First-principles data

HfB2O5 (P21/c, #14) | HSE06 | calculated VBM–CBM gap 6.30 eV